We ran r²SCAN on Nb3C2 in R3m and found that its resistivity times mean free path, ρλ (along c) is 16.11 10⁻¹⁶ Ω m².

When Pd3NbMg2 in P4/mmm, No. 123 is calculated with r²SCAN, the resistivity times mean free path, ρλ (along c) is 12.99 10⁻¹⁶ Ω m².

When Cu2CaSiAs in I4mm, No. 107 is calculated with r²SCAN, the resistivity times mean free path, ρλ (along c) is 21.79 10⁻¹⁶ Ω m².

When Al3Ru2 in I4/mmm, No. 139 is calculated with GGA-PBEsol, the resistivity times mean free path, ρλ (along c) is 31.04 10⁻¹⁶ Ω m².

When NiIrCaP2 in I-4m2, No. 119 is calculated with r²SCAN, the resistivity times mean free path, ρλ (along c) is 11.49 10⁻¹⁶ Ω m².

When NbCaB4 in P6/mmm, No. 191 is calculated with r²SCAN+rVV10, the resistivity times mean free path, ρλ (along c) is 19.13 10⁻¹⁶ Ω m².

When SnPtCa2 in P4/mmm, No. 123 is calculated with GGA-PBEsol, the resistivity times mean free path, ρλ (along c) is 29.08 10⁻¹⁶ Ω m², the Poisson's ratio (Hill average) is 0.281, the longitudinal speed of sound in a polycrystal is 3.604 km/s, the transverse speed of sound in a polycrystal is 1.990 km/s and the elastic Debye temperature is 229.9 K.

We ran r²SCAN on LaSi2Al2 in I4/mmm, No. 139 (on the lattice of LaGa2Al2) and found that its resistivity times mean free path, ρλ (along c) is 9.819 10⁻¹⁶ Ω m².

When Au3YB2 in P6/mmm, No. 191 is calculated with r²SCAN, the resistivity times mean free path, ρλ (along c) is 6.979 10⁻¹⁶ Ω m².

When Ga3Rh2Pd in P4/mmm, No. 123 is calculated with GGA-PBEsol, the resistivity times mean free path, ρλ (along c) is 10.77 10⁻¹⁶ Ω m².

We ran r²SCAN on TiBC in P63/mmc, No. 194 and found that its resistivity times mean free path, ρλ (along c) is 5.927 10⁻¹⁶ Ω m².

When Au3ZnAl2 in P4/mmm is calculated with r²SCAN, the resistivity times mean free path, ρλ (along c) is 16.12 10⁻¹⁶ Ω m².

When RuNi3Si2 in P4mm is calculated with r²SCAN, the resistivity times mean free path, ρλ (along c) is 18.60 10⁻¹⁶ Ω m².

When cubic TiC (-1.5% uniaxial strain along [001]) is calculated with r²SCAN+rVV10, the resistivity times mean free path, ρλ (along c) is 24.32 10⁻¹⁶ Ω m², the energy relative to the unstrained cell is 3.591 meV/atom and the uniaxial stress, positive in tension is -7.928 GPa.

We ran r²SCAN on hcp Al in P63/mmc, No. 194 and found that its resistivity times mean free path, ρλ (along c) is 4.513 10⁻¹⁶ Ω m².

When InCu2Mg3 in P4/mmm, No. 123 is calculated with r²SCAN, the resistivity times mean free path, ρλ (along c) is 10.70 10⁻¹⁶ Ω m².

When In3PtLa in I4mm, No. 107 is calculated with GGA-PBEsol, the resistivity times mean free path, ρλ (along c) is 21.37 10⁻¹⁶ Ω m².

When Zn2PtSrSi in I4mm, No. 107 is calculated with r²SCAN, the resistivity times mean free path, ρλ (along c) is 13.17 10⁻¹⁶ Ω m².

We ran r²SCAN on Ag2Cd2Ca in I4/mmm, No. 139 (on the lattice of CaAu2Ag2) and found that its resistivity times mean free path, ρλ (along c) is 10.10 10⁻¹⁶ Ω m².

We ran r²SCAN+D3(BJ)-ATM on Ag2In in R3m and found that its resistivity times mean free path, ρλ (along c) is 10.25 10⁻¹⁶ Ω m².

When ordered Ba0.5Ca0.5Au in P4/mmm, No. 123 is calculated with r²SCAN, the resistivity times mean free path, ρλ (along c) is 14.57 10⁻¹⁶ Ω m².

When V in Im-3m, No. 229 (-1.5% uniaxial strain along [111]) is calculated with GGA-PBEsol, the resistivity times mean free path, ρλ (along c) is 3.379 10⁻¹⁶ Ω m², the energy relative to the unstrained cell is 0.536 meV/atom and the uniaxial stress, positive in tension is -0.849 GPa.

When SnCu in P6/mmm is calculated with r²SCAN, the resistivity times mean free path, ρλ (along c) is 12.17 10⁻¹⁶ Ω m² and the energy relative to the P63/mmc structure is 110.5 meV/atom.

We ran GGA-PBEsol on BaAg5 in P6/mmm and found that its resistivity times mean free path, ρλ (along c) is 9.074 10⁻¹⁶ Ω m².

When TaTi2C2N in P3m1 is calculated with r²SCAN, the resistivity times mean free path, ρλ (along c) is 15.17 10⁻¹⁶ Ω m².

We ran GGA-PBEsol on Sn2CuSb in R-3m, No. 166 (on the lattice of AuSn2Sb) and found that its resistivity times mean free path, ρλ (along c) is 7.726 10⁻¹⁶ Ω m².

We ran GGA-PBEsol on Sn3PdSr in I4mm, No. 107 and found that its resistivity times mean free path, ρλ (along c) is 24.87 10⁻¹⁶ Ω m².

We ran r²SCAN on GaSc2YN in P4/mmm, No. 123 and found that its resistivity times mean free path, ρλ (along c) is 20.50 10⁻¹⁶ Ω m².

When SrCd2Sn2 in I4/mmm (on the lattice of SrCd2Ge2) is calculated with GGA-PBEsol, the resistivity times mean free path, ρλ (along c) is 10.78 10⁻¹⁶ Ω m².

When InCu2Ag3 in P-6m2, No. 187 is calculated with r²SCAN, the resistivity times mean free path, ρλ (along c) is 12.18 10⁻¹⁶ Ω m².

We ran r²SCAN on Pd2Ta3 in I4/mmm, No. 139 (on the lattice of V3Pd2) and found that its resistivity times mean free path, ρλ (along c) is 20.76 10⁻¹⁶ Ω m².

When SnGa2Zn2 in P-3m1, No. 164 (on the lattice of Au2Ga2Sn) is calculated with GGA-PBEsol, the resistivity times mean free path, ρλ (along c) is 6.630 10⁻¹⁶ Ω m².